CaFeMnP$_{2}$ (space group I$\bar{4}$m2, #119) | DFT (LDA) (remark: doubtful: it includes the strain energy of another functional's geometry) | formation enthalpy: -1.0 eV per atom
CdZn7Te8 (space group P3m1) | DFT (PBEsol) | formation enthalpy: -0.4 eV per atom
YAu$_{2}$In$_{2}$ (space group I4/mmm, #139) | DFT (r2SCAN) | formation enthalpy: -0.6 eV per atom
NaCdP (space group P6$_{3}$/mmc, #194) | PET-OMat-S (machine-learned potential) | formation enthalpy: -0.3 eV per atom